First-principles data

Calculations on As on Ge's site next to a vacancy of O in rutile GeO2 (P42/mnm) (charge 0, spin 1/2, about Cs symmetry, nucleus: Ge with 5 O at 1.87 to 1.96 Å, with the most spin) with PBEsol on HSE06 geometries (remark: this charge is never the stable one) yield a nuclear quadrupole coupling constant C_Q of ⁷³Ge of 19.0 MHz and a spin density integrated over the atom's Voronoi cell of 0.324 electrons.